(0 1 0) BaIrAs2 surface in Cmcm, no. 63; r²SCAN+rVV10; work function φ: 4.3 eV